DFT results

When an F atom (bonded to Si of the surface; one of 2 alike) of reacted F2 (split into 2 × F (on Si)) on Si(110) surface with each outermost Si atom capped by one H atom (adsorption density 0.80 nm⁻²) is calculated with r2SCAN+rVV10 (remark: other products may be lower), the bond length F-Si (to the surface) is 1.60 Å and the height above the adsorbate-free surface's top heavy atom is 2.6 Å.